Compound; Case; Functional; Remark; Energy change on moving Ca from the film's middle to the site, negative if favorable [eV per Ca]
substrate-free Hf₀.₅Zr₀.₅O₂ film with a thickness of 6 cation layers, cut parallel to the (001) plane of the polar Pca21 crystal; c-axis polar, Hf and Zr planes alternating, (1×2) cell, 2 OH⁻ adsorbed at the positive polar face and 2 H⁺ at the negative polar face, 1 Ca substituted for Hf and 1 O vacancy in each 53 Å² cell, dopants in the first cation layer of the negative polar face; LDA on r²SCAN+rVV10 geometries; "the same calculation in r2SCAN+rVV10 missed its lab check; includes a rearrangement of a face with the dopants in the middle"; -1.174
substrate-free ZrO₂ film with a thickness of 6 cation layers, cut parallel to the (001) plane of the polar Pca21 crystal; polar along c, 1×2 in-plane supercell, 2 ion pairs adsorbed (OH⁻ on the positive side, H⁺ on the negative side), 1 substitutional calcium on zirconium sites and 1 oxygen vacancy per 53 Å² supercell, dopants in the cation plane nearest the negative polar surface; r²SCAN+rVV10; "this method missed its lab check; includes a lasting rearrangement of the host; includes a rearrangement of a face with the dopants in the middle"; -0.832